* amorphous Ga-Zn mixed oxide with a molar Ga-to-Zn ratio of 2:1, O atom (neighbours Zn at 1.86 Å (which has 4 O), Ga at 1.89 Å (5 O), Ga at 1.92 Å (5 O)), melt-quench model no. 5, without defects, 1 eV smearing, energy calibration from the experimental ZnO peak position: r2SCAN with half a core hole (remark: not checked against measurements; a learned potential made the glass) oxygen K-edge photoabsorption cross section at peak 1 of 3 1.32 Mb, O K-edge XANES peak height (absolute cross section, 2nd of 3 peaks) 1.08 Mb, O K-edge absorption cross section at the 3rd of 3 peaks 0.55 Mb
* amorphous Ga-Zn mixed oxide with a molar Ga-to-Zn ratio of 1:1, O atom (neighbours Ga at 1.84 Å (which has 4 O), Zn at 1.90 Å (4 O), Zn at 1.94 Å (4 O)), melt-quench model no. 8, without defects, 1 eV smearing, energy calibration from the experimental ZnO peak position: r2SCAN with half a core hole (remark: not checked against measurements; a learned potential made the glass) oxygen K-edge photoabsorption cross section at peak 1 of 2 1.46 Mb, O K-edge XANES peak height (absolute cross section, 2nd of 2 peaks) 0.57 Mb
* InGaZnO4 (amorphous, low density, 5.53 g/cm³), O atom (of a hydroxyl; neighbours Ga at 2.03 Å (which has 5 O), In at 2.08 Å (4 O); H at 0.981 Å; 0.98 Å from the defect) at interstitial H (charge +1; as a hydroxyl; nearest metals Ga at 2.4 Å, In at 2.7 Å, Ga at 2.8 Å, Zn at 2.9 Å and In at 3.5 Å), broadening width 1 eV, energies corrected to reproduce the experimental peak in ZnO: LAK with a full core hole on r2SCAN geometries (remark: not checked against measurements; a learned potential made the glass) oxygen K-edge photoabsorption cross section at peak 1 of 3 0.32 Mb, O K-edge XANES peak height (absolute cross section, 2nd of 3 peaks) 1.45 Mb, O K-edge absorption cross section at the 3rd of 3 peaks 0.47 Mb
* amorphous In-Ga-Zn oxide (In:Ga:Zn = 2:3:1), O atom (neighbours Ga at 1.82 Å (which has 4 O), Zn at 1.94 Å (4 O), In at 2.13 Å (5 O)), defect-free, quenched sample 5, 1 eV broadening, energy scale calibrated to ZnO's measured peak: r2SCAN with half a core hole (remark: not checked against measurements; a learned potential made the glass) oxygen K-edge photoabsorption cross section at peak 1 of 2 0.81 Mb, O K-edge XANES peak height (absolute cross section, 2nd of 2 peaks) 1.04 Mb
* In-Ga-Zn oxide (amorphous, 3:2:1 metal atomic ratio), O atom (neighbours In at 2.18 Å (which has 5 O), In at 2.26 Å (6 O), In at 2.28 Å (6 O), In at 2.32 Å (5 O); 2.53 Å from the defect) at an O vacancy (charge +2; the missing O was bonded to 4 In; nearest metals In at 2.3 Å, In at 2.4 Å, In at 2.6 Å, In at 2.7 Å and Ga at 3.3 Å), broadening width 1 eV, energies corrected to reproduce the experimental peak in ZnO: LAK with a full core hole on r2SCAN geometries (remark: not checked against measurements; a learned potential made the glass; the structure isn't a minimum in HSE06) oxygen K-edge photoabsorption cross section at peak 1 of 4 0.89 Mb, O K-edge XANES peak height (absolute cross section, 2nd of 4 peaks) 0.55 Mb, O K-edge absorption cross section at the 3rd of 4 peaks 0.78 Mb, O K-edge XAS intensity at the top of peak 4 of 4 (as a cross section) 0.44 Mb
* amorphous In-Zn mixed oxide with a molar In-to-Zn ratio of 2:1, O atom (neighbours Zn at 1.83 Å (which has 3 O), Zn at 1.97 Å (5 O), In at 2.04 Å (4 O); 2.59 Å from the defect) at an O vacancy (charge +2; the missing O was bonded to 1 In and 3 Zn; nearest metals Zn at 1.9 Å, Zn at 2.3 Å, Zn at 2.4 Å, In at 2.5 Å and In at 3.3 Å), broadening width 1 eV, energies corrected to reproduce the experimental peak in ZnO: r2SCAN with a full core hole (remark: not checked against measurements; a learned potential made the glass) oxygen K-edge photoabsorption cross section at peak 1 of 4 0.86 Mb, O K-edge XANES peak height (absolute cross section, 2nd of 4 peaks) 1.02 Mb, O K-edge absorption cross section at the 3rd of 4 peaks 0.52 Mb, O K-edge XAS intensity at the top of peak 4 of 4 (as a cross section) 0.37 Mb